DFT results

Q: What does r²SCAN+rVV10 give for RuAl(110) on KBr(001) (rock salt structure)?
A: The equilibrium interfacial distance d0 is 2.93 Å.

Task: estimate the r²SCAN+rVV10 result for the tugarinovite-type MoO2(100)/RuAl(110) interface.
Answer: equilibrium interfacial distance d0 1.68 Å

Task: estimate the r²SCAN+rVV10 result for the SiO2(111) (α-cristobalite type)/W(110) interface.
Answer: equilibrium interfacial distance d0 1.40 Å

Q: What does r²SCAN+rVV10 give for Zr(0001) on LaOBr(001) (matlockite structure)?
A: The equilibrium interfacial distance d0 is 2.22 Å.